Computed values

compound & symmetry & system & theory & remark & integrated spin magnetization in the atom's Voronoi volume [electrons] \\
\hline
baddeleyite (ZrO2) & - & complex of Ta substituting for Zr and Y substituting for Zr, charge -1, spin 1/2, about C1 symmetry, nucleus: Y with 7 O at 2.18 to 2.37 Å, part of the defect, 3.34 Å from the atom with the most spin & DD-PBE0 on HSE06 geometries & - & 0.000 \\
zincblende GaP & - & complex of Cd substituting for Ga and Zn substituting for Ga, charge -1, spin 1/2, about Cs symmetry, nucleus: Ga with 4 P at 2.31 to 2.37 Å, 2.31 Å from the atom with the most spin, mean of 2 alike & DD-PBE0 on HSE06 geometries & - & 0.001 \\
c-Si & - & substitutional Be atom, charge -1, spin 1/2, about Cs symmetry, nucleus: Si with 4 Si at 2.36 to 2.37 Å, 5.8 Å from the atom with the most spin & DD-PBE0 on HSE06 geometries & probably depends on the cell's size & 0.025 \\
C & Fd-3m & Nb on C's site, charge -1, spin 1, about Td symmetry, nucleus: C with 4 C at 1.53 to 1.55 Å, 4.38 Å from the atom with the most spin, mean of 12 alike & r2SCAN on HSE06 geometries & - & 0.001 \\